{"formula": "TaVFe4Ga2", "sg": "I4/mmm", "xc": "PBEsol+DMFT", "largest lasting moment of a d shell in the paramagnet [μB]": 0.160, "largest instantaneous moment of a d shell [μB]": 1.802, "mass enhancement of the quasiparticles": 1.447}
{"formula": "Co3InAl2", "sg": "P4/mmm", "xc": "PBEsol+DMFT", "largest lasting moment of a d shell in the paramagnet [μB]": 0.187, "largest instantaneous moment of a d shell [μB]": 1.354, "mass enhancement of the quasiparticles": 1.508}
{"formula": "L12 Mn3Ge", "sg": "Pm-3m", "case": "+1% biaxial strain in the (001) plane", "xc": "PBEsol+DMFT", "largest lasting moment of a d shell in the paramagnet [μB]": 2.946, "largest instantaneous moment of a d shell [μB]": 3.271}
{"formula": "TiSi4C5", "sg": "I-4", "case": "(001) biaxial strain, ε = +1.2%", "xc": "PBEsol+DMFT", "largest lasting moment of a d shell in the paramagnet [μB]": 0.031, "largest instantaneous moment of a d shell [μB]": 1.406}
{"formula": "PdAg", "sg": "Fd-3m", "xc": "PBEsol+DMFT", "largest lasting moment of a d shell in the paramagnet [μB]": 0.034, "largest instantaneous moment of a d shell [μB]": 0.614, "mass enhancement of the quasiparticles": 1.055}
{"formula": "NbPdGe", "sg": "I4mm", "xc": "PBEsol+DMFT", "largest lasting moment of a d shell in the paramagnet [μB]": 0.147, "largest instantaneous moment of a d shell [μB]": 1.747, "mass enhancement of the quasiparticles": 1.103}
{"formula": "W2RuPt", "sg": "I4/mmm", "xc": "PBEsol+DMFT", "largest lasting moment of a d shell in the paramagnet [μB]": 0.071, "largest instantaneous moment of a d shell [μB]": 1.503, "mass enhancement of the quasiparticles": 1.040}
{"formula": "dicobalt germanide", "sg": "Fm-3m", "xc": "PBEsol+DMFT", "largest lasting moment of a d shell in the paramagnet [μB]": 0.359, "largest instantaneous moment of a d shell [μB]": 1.425, "mass enhancement of the quasiparticles": 1.656}